L10 AuCu, substitutional erbium on the gold site, 1 in 16 | DFT-PBEsol | lattice parameter a 2.888 Å | cell length c 3.469 Å | mean distance between the dopant and its 12 nearest neighbours 2.823 Å | ΔV_atom/V_atom 1.853 %
Ti3Pd [Pm-3n], substitutional niobium on the titanium site, 1 in 24 | DFT-r2SCAN | lattice parameter a 5.046 Å | mean distance between the dopant and its 14 nearest neighbours 2.943 Å | ΔV_atom/V_atom 0.319 %
Sr2PdSn3 [Fmmm] | DFT-PBEsol | lattice parameter a 9.114 Å | length of lattice vector b 9.364 Å | cell length c 16.23 Å
B2 VRu, substitutional copper on the vanadium site, 25% Cu | DFT-r2SCAN | lattice parameter a 2.971 Å | mean distance between the dopant and its 8 nearest neighbours 2.573 Å | ΔV_atom/V_atom -1.547 %
chalcopyrite-type zinc germanium phosphide | DFT-r2SCAN | lattice parameter a 5.447 Å | cell length c 10.73 Å; vs observed: a = 5.467 Å
Mn2IrCo2NiGa2 [P-4m2] | DFT-r2SCAN | lattice parameter a 4.126 Å | cell length c 5.819 Å | crystal density 10.36 g cm⁻³ | avg. NN distance rNN 2.509 Å | avg. distance from Ni to its 8 NNs 2.497 Å
Cs3IrO4 [I4/mmm], substitutional rhodium on the iridium site, 1 in 4 | DFT-r2SCAN | lattice parameter a 6.823 Å | cell length c 7.841 Å | mean distance between the dopant and its 4 nearest neighbours 1.861 Å | ΔV_atom/V_atom -0.284 %
YIrAl4Si2 [P4/mmm], substitutional zinc on the aluminum site, 1 in 16 | DFT-r2SCAN | lattice parameter a 4.150 Å | cell length c 8.193 Å | mean distance between the dopant and its 9 nearest neighbours 2.751 Å | ΔV_atom/V_atom -0.143 %
FrTl3I4 [Cmmm], substitutional zinc on the thallium site (site 1 of 2), 1 in 12 | DFT-r2SCAN | lattice parameter a 10.30 Å | length of lattice vector b 14.47 Å | cell length c 5.057 Å | mean distance between the dopant and its 6 nearest neighbours 3.219 Å | ΔV_atom/V_atom -2.491 %
Hf3TiS5Se3 [Cm], substitutional bromine on the selenium site (next to 2 Hf and 1 Ti), 1 in 9 | r2SCAN+D3(BJ) | lattice parameter a 12.54 Å | length of lattice vector b 7.242 Å | cell length c 5.995 Å | mean distance between the dopant and its 3 nearest neighbours 2.788 Å | ΔV_atom/V_atom 0.204 %
Sn2Ge3SSe4 [Cm] | DFT-PBEsol (remark: doubtful: the cells may differ in a second way, such as a distortion that only some of them made, so their differences needn't come from the stated change) | lattice parameter a 7.007 Å | length of lattice vector b 3.997 Å | cell length c 16.63 Å | avg. NN distance rNN 2.689 Å
Ir5Rh4 [Immm] | DFT-r2SCAN | lattice parameter a 2.704 Å | length of lattice vector b 8.115 Å | cell length c 11.47 Å | crystal density 18.11 g cm⁻³ | avg. NN distance rNN 2.692 Å | smallest interatomic separation 2.690 Å